Computed values

reaction Sc(Me-amd)Cp2(g) + 4 Al(CH3)3(g) → Al3Sc(s) + AlCp(g) + 19/2 C2H4(g) + 2 HCN(g) + 5 H2(g), Me-amd: N,N'-dimethylacetamidinate; rev-vdW-DF2 (remark: this method missed its lab check, putting depositions too far uphill); electronic contribution to the reaction energy: 13.12 eV; ΔG_rxn (200 °C, each gas at 1 bar): 4.70 eV; ΔG_rxn (300 °C, each gas at 1 bar): 3.19 eV; ΔG_rxn (400 °C, each gas at 1 bar): 1.71 eV
NbI5 on N(CH3)2-covered, Si-terminated NbSi2(10-12) (N(CH3)2 coverage 3.3 nm⁻²), supercell area of 1.53 nm²; optB88-vdW//rev-vdW-DF2 (remark: the same calculation in rev-vdW-DF2 missed its lab check on clean surfaces; the search may have missed a lower arrangement of the layer); adsorption energy (negative values indicate binding): -2.58 eV
HfN (Fm-3m), in shear on (110) along [1-10], other stresses relaxed; r²SCAN; strain perpendicular to the slip plane at a shear strain of 1.4%: 0.0 %; strain perpendicular to the slip plane at a shear strain of 3.5%: 0.2 %; strain perpendicular to the slip plane at a shear strain of 7%: 0.8 %
the reaction N2H4* → NH2NH* + H* on Mo(110) precovered with 5.3 Cl per nm², 1.12 nm² cell; RPBE//rev-vdW-DF2 (remark: not checked against measurements; the layer rearranges into a higher form than its reference, and a lower one may exist); reaction energy with each species adsorbed separately: -0.83 eV